C3 Mo2 Zr4 in P3m1; PET-OMat-S (machine-learned potential); formation enthalpy -0.45 eV/atom